Calculated properties

[Stillinger-Weber (force field)] Hg4ZnSe4Te in Imm2: lowest optical phonon at the zone centre (negative if imaginary) = 35.82 cm⁻¹
[WC] PtAu3 in C2/m, neutral H at an interstitial site (H_i), 32-atom cell, Pt-rich (remark: doubtful: it includes the strain energy of another functional's geometry): formation energy = 0.2 eV
[r²SCAN] MnAu5Cu6 in Immm, (001) facet, 5.9 Å film: density of states within about 0.2 eV of the Fermi level = 0.372 states/eV per atom, largest spin moment on one atom = 4.188 μB
[HSE03] AgIn8 in I4/mmm, (101) facet, 8.2 Å film (remark: doubtful: it includes the strain energy of another functional's geometry): surface energy = 0.4 J/m2